| crystal | system | theory | remark | result |
|---|---|---|---|---|
| α-cristobalite SiO2(101) terminated by 4.9 non-geminal single silanol groups per nm² | reaction O-H* + O-AlCl2* → (O)2AlCl* + HCl (later ligand exchange; following O-H* + AlCl3 → O-AlCl2* + HCl; the grafted Al is bonded to one O and one OH of the surface), 1.63 nm² cell | transition-state theory on ωB97M-V//r2SCAN+rVV10 with a CCSD(T) cluster correction | r2SCAN+rVV10 missed its lab check on barriers; a lower path may exist; the products lie above the transition state | log10 of the rate constant of crossing the barrier in s⁻¹ (100 °C) -3.1; log10 of the rate constant of crossing the barrier in s⁻¹ (200 °C) 0.4; log10 of the rate constant of crossing the barrier in s⁻¹ (300 °C) 2.7; log10 of the rate constant of crossing the barrier in s⁻¹ (400 °C) 4.3 |
| otherwise clean 2×1-reconstructed Si(001) under an in-plane strain of −1.5% | reaction GeH3* → GeH2* + H* (decomposition of an adsorbed fragment; the group's H moves to a surface Si atom that is three or more bonds from its site, and its Ge atom bonds to a surface Si atom that is bonded to its site) at the two atoms of one dimer (Si-GeH3 and Si-H), 2.29 nm² cell | transition-state theory on rev-vdW-DF2//r2SCAN+rVV10 | r2SCAN+rVV10 missed its lab check on barriers; a bare dimer is flat rather than buckled in some state; a lower path may exist; its electronic state is in doubt; other bonds change too; the path was followed in a higher electronic state | log10 of the rate constant of crossing the barrier in s⁻¹ (400 °C) 6.7; log10 of the rate constant of crossing the barrier in s⁻¹ (600 °C) 8.0; log10 of the rate constant of crossing the barrier in s⁻¹ (800 °C) 8.8; log10 of the rate constant of crossing the barrier in s⁻¹ (1000 °C) 9.4 |
| clean GaSb (110) | reaction Zn (adatom) + Ga (top layer) → Zn (top layer) + Ga (adatom) (an adatom's exchange into the top layer), 1.58 nm² cell | transition-state theory on rev-vdW-DF2//r2SCAN+rVV10 | not checked against measurements | log10 of the rate constant of crossing the barrier in s⁻¹ (400 °C) 6.9; log10 of the rate constant of crossing the barrier in s⁻¹ (550 °C) 7.9; log10 of the rate constant of crossing the barrier in s⁻¹ (700 °C) 8.7 |
| Cl-covered Si(001)-2×1 | reaction SiH2(g) + Cl* → SiH2Cl* (insertion in a surface bond) at a surface Ge atom next to Ge, 2.36 nm² cell | transition-state theory on rev-vdW-DF2//r2SCAN+rVV10 | not checked against measurements; a lower path may exist | log10 of the rate constant of crossing the barrier in s⁻¹ (from the adsorbed state, 400 °C) 12.1; log10 of the rate constant of crossing the barrier in s⁻¹ (from the adsorbed state, 600 °C) 12.2; log10 of the rate constant of crossing the barrier in s⁻¹ (from the adsorbed state, 800 °C) 12.2; log10 of the rate constant of crossing the barrier in s⁻¹ (from the adsorbed state, 1000 °C) 12.3 |
| clean Si(001)-(2×1) apart from the reaction site | reaction Cl* + H* → HCl(g) (recombinative desorption) at the two atoms of one dimer (Si-Cl and C-H), 2.36 nm² cell | transition-state theory on RPBE//r2SCAN+rVV10 | r2SCAN+rVV10 missed its lab check on barriers; the products lie above the transition state | log10 of the rate constant of crossing the barrier in s⁻¹ (400 °C) -6.0; log10 of the rate constant of crossing the barrier in s⁻¹ (600 °C) -1.4; log10 of the rate constant of crossing the barrier in s⁻¹ (800 °C) 1.5; log10 of the rate constant of crossing the barrier in s⁻¹ (1000 °C) 3.5 |
| hydroxyl-terminated α-Al2O3(0001), 15.3 bridging OH per nm² | reaction O-H* + SiH4 → O-SiH3* + H2 (first ligand exchange), 1.37 nm² cell | transition-state theory on r2SCAN+rVV10 | this method missed its lab check on barriers | log10 of the rate constant of crossing the barrier in s⁻¹ (from the adsorbed state, 300 °C) -1.3; log10 of the rate constant of crossing the barrier in s⁻¹ (from the adsorbed state, 400 °C) 0.6 |
| clean 2×1-reconstructed Si(001) surface with one As impurity just beneath the reaction site | reaction PH3(g) → PH2* + H* (dissociative adsorption) at the two atoms of one dimer (bare Si and bare Si), 2.36 nm² cell | transition-state theory on rev-vdW-DF2//r2SCAN+rVV10 | r2SCAN+rVV10 missed its lab check on barriers | log10 of the rate constant of crossing the barrier in s⁻¹ (from the adsorbed state, 800 °C) 9.4; log10 of the rate constant of crossing the barrier in s⁻¹ (from the adsorbed state, 1000 °C) 9.9 |
| Mo(110)-(2×1)-O surface (0.5 ML, threefold hollow sites) | reaction N2H4 → NHNH2* + H* (dissociative adsorption), 1.12 nm² cell | transition-state theory on r2SCAN+rVV10 | this method missed its lab check on barriers | log10 of the rate constant of crossing the barrier in s⁻¹ (from the adsorbed state, 100 °C) 6.3; log10 of the rate constant of crossing the barrier in s⁻¹ (from the adsorbed state, 200 °C) 7.7; log10 of the rate constant of crossing the barrier in s⁻¹ (from the adsorbed state, 300 °C) 8.6; log10 of the rate constant of crossing the barrier in s⁻¹ (from the adsorbed state, 400 °C) 9.3 |
| clean Si(001)-2×1, strained by +3.0% in its plane | reaction P (second layer) + Si (top layer) → P (top layer) + Si (second layer) (direct exchange between the top two layers; the two bonded atoms swap places directly, with no adatom or vacancy to help), 2.51 nm² cell | transition-state theory on RPBE//r2SCAN+rVV10 | not checked against measurements; a bare dimer is flat rather than buckled in some state; on this stretched face a flat dimer may be lower | log10 of the rate constant of crossing the barrier in s⁻¹ (400 °C) 3.3; log10 of the rate constant of crossing the barrier in s⁻¹ (600 °C) 5.4; log10 of the rate constant of crossing the barrier in s⁻¹ (800 °C) 6.8; log10 of the rate constant of crossing the barrier in s⁻¹ (1000 °C) 7.8 |
| otherwise H-covered Si0.75Ge0.25(001)-2×1, strained to the lattice of Si (−1.0%) | reaction Ge2H6(g) → GeH3* + GeH3* (dissociative adsorption; GeH3 goes to the Ge atom and GeH3 to the Si atom) at the two atoms of one dimer (bare Si and bare Ge), 2.36 nm² cell | transition-state theory on rev-vdW-DF2//r2SCAN+rVV10 | r2SCAN+rVV10 missed its lab check on barriers; one random arrangement of the alloy | log10 of the rate constant of crossing the barrier in s⁻¹ (from the adsorbed state, 800 °C) 9.2; log10 of the rate constant of crossing the barrier in s⁻¹ (from the adsorbed state, 1000 °C) 9.7 |
| Ir(111) with 1.0 Br per nm² on its terrace | etch step *IrBr + *Br → IrBr2(g) (the Ir is an adatom, and takes Br from the terrace), 1.02 nm² cell | transition-state theory on RPBE//r2SCAN+rVV10 | not checked against measurements; the products lie above the transition state; the saddle may be that of another motion | log10 of the rate constant of crossing the barrier in s⁻¹ (25 °C) 9.1; log10 of the rate constant of crossing the barrier in s⁻¹ (250 °C) 10.6; log10 of the rate constant of crossing the barrier in s⁻¹ (600 °C) 11.3 |
| clean Ge(001)-2×1 | reaction AsH3(g) → AsH2* + H* (dissociative adsorption; AsH2 goes to the Ge atom and H to the Sn atom) at neighbouring atoms of two dimers in one row (bare Ge and bare Sn), 2.56 nm² cell | transition-state theory on r2SCAN+rVV10 | this method missed its lab check on barriers; the adsorbed state is at another site | log10 of the rate constant of crossing the barrier in s⁻¹ (from the adsorbed state, 300 °C) 7.3; log10 of the rate constant of crossing the barrier in s⁻¹ (from the adsorbed state, 400 °C) 8.1; log10 of the rate constant of crossing the barrier in s⁻¹ (from the adsorbed state, 500 °C) 8.6 |
| AlN(10-10), outermost Al atoms each bonded to one NH2, outermost N atoms each bonded to one H | reaction N-H* + N-Hf(NH2)3* → (N)2Hf(NH2)2* + NH3 (condensation; following N-H* + HfCl4 → N-HfCl3* + HCl and then N-HfCl3* + NH3 → N-HfCl2(NH2)* + HCl and then N-HfCl2(NH2)* + NH3 → N-HfCl(NH2)2* + HCl and then N-HfCl(NH2)2* + NH3 → N-Hf(NH2)3* + HCl; the grafted Hf is bonded to one NH and one NH2 of the surface), 0.93 nm² cell | transition-state theory on rev-vdW-DF2//r2SCAN+rVV10 | not checked against measurements; the products lie above the transition state | log10 of the rate constant of crossing the barrier in s⁻¹ (100 °C) 7.3; log10 of the rate constant of crossing the barrier in s⁻¹ (200 °C) 8.3; log10 of the rate constant of crossing the barrier in s⁻¹ (300 °C) 9.0; log10 of the rate constant of crossing the barrier in s⁻¹ (400 °C) 9.5 |
| Ru(0001) + 4.0 Cl nm⁻² (terrace) | etch step *RuCl + *Cl → RuCl2(g) (the Ru is an adatom, and takes Cl from the terrace), 1.01 nm² cell | transition-state theory on rev-vdW-DF2//r2SCAN+rVV10 | not checked against measurements; a higher saddle may lie on the way; the products lie above the transition state | log10 of the rate constant of crossing the barrier in s⁻¹ (25 °C) 4.3; log10 of the rate constant of crossing the barrier in s⁻¹ (250 °C) 7.8; log10 of the rate constant of crossing the barrier in s⁻¹ (600 °C) 9.6 |
| W(110) + 0.9 Br nm⁻² (terrace) | etch step *WBr + *Br → WBr2(g) (the W is an adatom, and takes Br from the terrace), 1.13 nm² cell | transition-state theory on rev-vdW-DF2//r2SCAN+rVV10 | not checked against measurements; a higher saddle may lie on the way; the initial surface has a lower form; the products lie above the transition state | log10 of the rate constant of crossing the barrier in s⁻¹ (25 °C) 7.5; log10 of the rate constant of crossing the barrier in s⁻¹ (250 °C) 9.7; log10 of the rate constant of crossing the barrier in s⁻¹ (600 °C) 10.9 |
| amorphous AlF3 (a-AlF3) | ligand transfer F* + AlCl(CH3)2 → CH3* + AlFCl(CH3), which hands CH3 to a top Al atom (originally bonded to 5 F), 1.39 nm² cell | transition-state theory on rev-vdW-DF2//r2SCAN+rVV10 | r2SCAN+rVV10 missed its lab check on barriers; a higher saddle may lie on the way; one site of one small amorphous model; the barrier may be largely the molecule's release from another site; the products lie above the transition state | log10 of the rate constant of crossing the barrier in s⁻¹ (from the adsorbed state, 150 °C) -2.0; log10 of the rate constant of crossing the barrier in s⁻¹ (from the adsorbed state, 250 °C) 0.8; log10 of the rate constant of crossing the barrier in s⁻¹ (from the adsorbed state, 350 °C) 2.7 |
| β-Si3N4(0001) bearing 6.0 NH2 groups and 6.0 NH groups per nm² | reaction N-GaEt2* + NH3 → N-GaEt(NH2)* + C2H6 (co-reactant's ligand exchange; following N-H* + GaEt3 → N-GaEt2* + C2H6; the grafted Ga is bonded to one N and one NH2 of the surface), 1.50 nm² cell | transition-state theory on rev-vdW-DF2//r2SCAN+rVV10 | r2SCAN+rVV10 missed its lab check on barriers | log10 of the rate constant of crossing the barrier in s⁻¹ (from the adsorbed state, 300 °C) 1.2; log10 of the rate constant of crossing the barrier in s⁻¹ (from the adsorbed state, 400 °C) 3.0 |
| clean GaN (10-10) | reaction Al (adatom) + Ga (top layer) → Al (top layer) + Ga (adatom) (an adatom's exchange into the top layer), 1.32 nm² cell | transition-state theory on rev-vdW-DF2//r2SCAN+rVV10 | not checked against measurements | log10 of the rate constant of crossing the barrier in s⁻¹ (700 °C) 7.4; log10 of the rate constant of crossing the barrier in s⁻¹ (900 °C) 8.3; log10 of the rate constant of crossing the barrier in s⁻¹ (1100 °C) 8.9 |
| otherwise bare Al0.5Ga0.5As(110) | reaction CH3* + H* → CH4(g) (recombinative desorption) at two bonded surface atoms (Ga-CH3 and As-H), 1.36 nm² cell | transition-state theory on RPBE//r2SCAN+rVV10 | r2SCAN+rVV10 missed its lab check on barriers; a higher saddle may lie on the way; one random arrangement of the alloy | log10 of the rate constant of crossing the barrier in s⁻¹ (400 °C) 2.3; log10 of the rate constant of crossing the barrier in s⁻¹ (550 °C) 4.2; log10 of the rate constant of crossing the barrier in s⁻¹ (700 °C) 5.6 |
| clean GaN (11-20) | reaction Ge (adatom) + Ga (top layer) → Ge (top layer) + Ga (adatom) (an adatom's exchange into the top layer), 1.14 nm² cell | transition-state theory on RPBE//r2SCAN+rVV10 | not checked against measurements | log10 of the rate constant of crossing the barrier in s⁻¹ (700 °C) 7.8; log10 of the rate constant of crossing the barrier in s⁻¹ (900 °C) 8.7; log10 of the rate constant of crossing the barrier in s⁻¹ (1100 °C) 9.4 |
| bare TiO2(101) (anatase) | reaction HfCl3* → HfCl2* + Cl* (further dissociation; following HfCl4 → HfCl3* + Cl*; the grafted Hf is bonded to three O of the surface), 1.16 nm² cell | transition-state theory on RPBE//r2SCAN+rVV10 | not checked against measurements | log10 of the rate constant of crossing the barrier in s⁻¹ (100 °C) 9.1; log10 of the rate constant of crossing the barrier in s⁻¹ (200 °C) 9.8; log10 of the rate constant of crossing the barrier in s⁻¹ (300 °C) 10.2; log10 of the rate constant of crossing the barrier in s⁻¹ (400 °C) 10.5 |
| hydroxylated m-HfO2(001) with 7.6 bridging OH groups per nm² | reaction O-H* + AlMe2Cl → O-AlMeCl* + CH4 (first ligand exchange), 1.06 nm² cell | transition-state theory on ωB97M-V//r2SCAN+rVV10 | r2SCAN+rVV10 missed its lab check on barriers | log10 of the rate constant of crossing the barrier in s⁻¹ (from the adsorbed state, 100 °C) 6.6; log10 of the rate constant of crossing the barrier in s⁻¹ (from the adsorbed state, 200 °C) 7.9; log10 of the rate constant of crossing the barrier in s⁻¹ (from the adsorbed state, 300 °C) 8.8; log10 of the rate constant of crossing the barrier in s⁻¹ (from the adsorbed state, 400 °C) 9.4 |
| hydroxylated m-ZrO2(-111) with 4.5 bridging OH groups per nm² | reaction O-H* + Hf(NMe2)4 → O-Hf(NMe2)3* + HNMe2 (first ligand exchange), 1.33 nm² cell | transition-state theory on rev-vdW-DF2//r2SCAN+rVV10 | r2SCAN+rVV10 missed its lab check on barriers | log10 of the rate constant of crossing the barrier in s⁻¹ (from the adsorbed state, 100 °C) 11.0; log10 of the rate constant of crossing the barrier in s⁻¹ (from the adsorbed state, 200 °C) 11.4; log10 of the rate constant of crossing the barrier in s⁻¹ (from the adsorbed state, 300 °C) 11.7; log10 of the rate constant of crossing the barrier in s⁻¹ (from the adsorbed state, 400 °C) 11.9 |